BN [F-43m], interstitial N, charge 0, spin 1/2, about D2 symmetry, nucleus: B with 4 N at 1.55 to 1.56 Å, 6.03 Å from the atom with the most spin, mean of 4 alike by PBEsol on HSE06 geometries -> isotropic ¹¹B hyperfine coupling constant 2.32 MHz, b(¹¹B) (A∥ = a + 2b) 0.10 MHz, e²qQ/h for ¹¹B 0.07 MHz, local spin population from Voronoi analysis 0.001 electrons